Within r²SCAN+U, monoclinic MgCo<sub>3</sub>(P<sub>2</sub>O<sub>7</sub>)<sub>2</sub> (P2<sub>1</sub>/c) is found to have an electrons per atom (filled shells, Co 3d) of 7.2, a band centre from the valence band top (filled shells, Co 3d) of -2.46 eV, an electrons per atom (filled shells, P 3p) of 1.1, a band centre from the valence band top (filled shells, P 3p) of -6.17 eV, an electrons per atom (filled shells, O 2p) of 5.1 and a band centre from the valence band top (filled shells, O 2p) of -3.80 eV.